Simulation summary

| Formula | Symmetry | System | Method | Remark | Result |
|---|---|---|---|---|---|
| cubic HfCoSi | F-43m | on the lattice of VCoSi | PBEsol | - | density of electronic states g(E) within roughly 0.2 eV on either side of the Fermi level 1.574 states/eV per atom; average v$_{F}$ 1.749 10⁵ m/s; spin polarization near the Fermi level -7.69 %; isotropic shear modulus μ (Hill approximation) 67.84 GPa; E$_{VRH}$ 190.8 GPa; elastic modulus C$_{11}$ 509.2 GPa |
| hexagonal AgSn$_{2}$ | P6/mmm | at 4 GPa | r2SCAN | - | density of electronic states g(E) within roughly 0.2 eV on either side of the Fermi level 0.344 states/eV per atom |
| AuGaSSe | - | 2D form | PBE | - | density of electronic states g(E) within roughly 0.2 eV on either side of the Fermi level 0.633 states/eV per atom |
| fluorite-type PtGa2 | Fm-3m | - | r2SCAN | - | density of electronic states g(E) within roughly 0.2 eV on either side of the Fermi level 0.355 states/eV per atom; average v$_{F}$ 11.32 10⁵ m/s |
| hexagonal CsCuI$_{3}$ | P6$_{3}$/mmc | on the lattice of CsMnI3 | r2SCAN+rVV10 | - | density of electronic states g(E) within roughly 0.2 eV on either side of the Fermi level 0.841 states/eV per atom; max. atomic spin moment m$_{s}$ 0.333 μ_B |
| gray antimony (Sb) | - | +1% uniaxial strain along [11-20] | r2SCAN | doubtful | density of electronic states g(E) within roughly 0.2 eV on either side of the Fermi level 0.055 states/eV per atom |
| alpha-Ta | - | +1.6% uniaxial strain along [110] | PBEsol | - | density of electronic states g(E) within roughly 0.2 eV on either side of the Fermi level 1.353 states/eV per atom; average v$_{F}$ 5.867 10⁵ m/s |
| hexagonal SrAu$_{5}$ | P6/mmm | - | r2SCAN | - | density of electronic states g(E) within roughly 0.2 eV on either side of the Fermi level 0.376 states/eV per atom |
| L11 NiCu | R-3m | - | PBEsol | doubtful | density of electronic states g(E) within roughly 0.2 eV on either side of the Fermi level 0.910 states/eV per atom |
| tetragonal Bi$_{2}$RuAlO$_{6}$ | P4/mmm | - | LDA | - | density of electronic states g(E) within roughly 0.2 eV on either side of the Fermi level 0.362 states/eV per atom |
| monoclinic ordered Ge$_{0.5}$Si$_{1.5}$C$_{3}$ | Cm | -2% biaxial strain in the (001) plane | PBEsol+D3 | - | density of electronic states g(E) within roughly 0.2 eV on either side of the Fermi level 0.171 states/eV per atom |
| HfTiN2 | P4/mmm | on the lattice of HfZrN2 | WC | - | density of electronic states g(E) within roughly 0.2 eV on either side of the Fermi level 0.466 states/eV per atom; average v$_{F}$ 6.624 10⁵ m/s |
| AlB2-type ScB2 | P6/mmm | - | r2SCAN | - | density of electronic states g(E) within roughly 0.2 eV on either side of the Fermi level 0.274 states/eV per atom; average v$_{F}$ 6.368 10⁵ m/s |
| WReS2Se2 | P-6m2 | - | LDA | - | density of electronic states g(E) within roughly 0.2 eV on either side of the Fermi level 0.518 states/eV per atom; max. atomic spin moment m$_{s}$ 0.000 μ_B |
| hcp Ir | - | -3% biaxial strain in the (11-20) plane | PBE | - | density of electronic states g(E) within roughly 0.2 eV on either side of the Fermi level 1.211 states/eV per atom; strain energy per atom 56.62 meV/atom; mean in-plane stress σ$_{∥}$ (positive = tensile) -20.79 GPa |
| trigonal CuInO$_{2}$ | P3m1 | -0.75% biaxial strain in the (0001) plane | LDA | - | density of electronic states g(E) within roughly 0.2 eV on either side of the Fermi level 0.417 states/eV per atom; average v$_{F}$ 1.954 10⁵ m/s; strain energy per atom 0.920 meV/atom; mean in-plane stress σ$_{∥}$ (positive = tensile) -1.448 GPa |